DFT results

At the r2SCAN+rVV10 level, Cs3OI [P63/mmc] shows a net spin moment of 0.00 μ_B/atom. According to DFT (r2SCAN), BaPt3Cu2 [#191] has a net spin moment of 0.00 μ_B/atom. According to hybrid DFT (HSE06), LaGdO2 [#166] (remark: the magnetic order is undecided) has a net spin moment of 0.00 μ_B/atom. At the DFT (r2SCAN) level, Ti8O13 [#2] shows a net spin moment of 0.00 μ_B/atom. According to hybrid DFT (HSE06), ScAlN2 [#26] has a net spin moment of 0.00 μ_B/atom. At the r2SCAN+rVV10 level, ZrCoIn [#51] shows a net spin moment of 0.00 μ_B/atom. According to DFT (r2SCAN), Fe5Pt4 [I4/mmm] has a net spin moment of 1.88 μ_B/atom. At the r2SCAN+rVV10 level, eta-Nb3Fe3N shows a net spin moment of 1.00 μ_B/atom. At the DFT (r2SCAN) level, MnFePd5Cd [#123] shows a net spin moment of 0.00 μ_B/atom. At the DFT (r2SCAN) level, Y3ZnN [#62] shows a net spin moment of 0.00 μ_B/atom. According to hybrid DFT (HSE06), Ag2ZnIn2S5 [#5] has a net spin moment of 0.00 μ_B/atom. At the DFT (r2SCAN) level, FePd2Se2 [#72] shows a net spin moment of 0.00 μ_B/atom. At the r2SCAN+rVV10 level, Tb4Sb3Te [#221] (remark: 4f moments left out) shows a net spin moment of 0.00 μ_B/atom. According to DFT (r2SCAN), ThPd2Zn9 [#141] has a net spin moment of 0.00 μ_B/atom. According to hybrid DFT (HSE06), MgCdSi2P4 [#82] has a net spin moment of 0.00 μ_B/atom. At the DFT (r2SCAN) level, BaSrCaMoO6 [F-43m] shows a net spin moment of 0.00 μ_B/atom. At the r2SCAN+rVV10 level, CdGaSbSe [#160] shows a net spin moment of 0.00 μ_B/atom. According to DFT (PBEsol), Sc2WC2 [#15] has a net spin moment of 0.00 μ_B/atom. At the DFT (r2SCAN) level, SmScSi [#139] (remark: 4f moments left out) shows a net spin moment of 0.32 μ_B/atom. According to DFT (r2SCAN), Y2GeO5 [C2/c] has a net spin moment of 0.00 μ_B/atom. At the DFT (r2SCAN) level, Sr8Bi11TaO38 [#3] shows a net spin moment of 0.00 μ_B/atom. According to HSEsol, SrSiO3 [#2] has a net spin moment of 0.00 μ_B/atom. According to DFT (r2SCAN), Na2Zn3SnAs4 [#8] has a net spin moment of 0.00 μ_B/atom. According to r2SCAN+rVV10, CaIn2Bi [P4/mmm] has a net spin moment of 0.00 μ_B/atom.